Calculated properties

rev-vdW-DF2 run on reaction 1/2 [Cu(Me-amd)]2(g) → Cu(s) + CH3CHNCH3(g) + HCN(g) + 1/2 H2(g), Me-amd: N,N'-dimethylacetamidinate (remark: this method missed its lab check, putting depositions too far uphill) finished: thermodynamic driving force as ΔG of reaction at 200 °C, each gas at 1 bar = -0.34 eV, thermodynamic driving force as ΔG of reaction at 300 °C, each gas at 1 bar = -0.65 eV, thermodynamic driving force as ΔG of reaction at 400 °C, each gas at 1 bar = -0.97 eV
optB88-vdW//rev-vdW-DF2 run on reaction 5 NiAl(s) + Ni(PF3)4(g) → 4 AlF3(s) + 3 Ni2P(s) + AlP(s) (remark: this method missed its lab check, putting depositions too far uphill) finished: thermodynamic driving force as ΔG of reaction at 200 °C, each gas at 1 bar = -18.45 eV, thermodynamic driving force as ΔG of reaction at 300 °C, each gas at 1 bar = -18.12 eV, thermodynamic driving force as ΔG of reaction at 400 °C, each gas at 1 bar = -17.79 eV